Computed values

* cubic LaB6 [Pm-3m]: DFT (r2SCAN) theoretical density 4.725 g/cm3, average distance from each atom to its closest neighbor 1.860 Å, unit-cell parameter a 4.153 Å, mean bond length between the La site and its 24 nearest neighbours 3.052 Å; vs expt.: density 4.73 g/cm³, a = 4.157 Å (CaB6 type)
* L21 Co2MnSi, -2.4% biaxial strain in the (001) plane: DFT-PBEsol theoretical density 7.922 g/cm3, average distance from each atom to its closest neighbor 2.393 Å, distance from silicon to the closest atom in its first coordination shell 2.393 Å, distance from Si to its farthest first-shell neighbor 2.393 Å, (001) out-of-plane strain 2.970 %
* fluorite-type SnO2: hybrid DFT (HSE06) theoretical density 7.755 g/cm3, average distance from each atom to its closest neighbor 2.188 Å, unit-cell parameter a 5.054 Å, shortest Sn–X distance (X any atom) 2.188 Å; vs expt.: SnO2 (tetragonal, P42/mnm): density 6.85 g/cm³ (298 K)
* rhombohedral BiCuRb5P [R3m]: hybrid DFT (HSE06) theoretical density 3.975 g/cm3, average distance from each atom to its closest neighbor 3.138 Å, unit-cell parameter a 6.119 Å, lattice constant c 28.25 Å, d_avg (P site to first-shell neighbours) 2.193 Å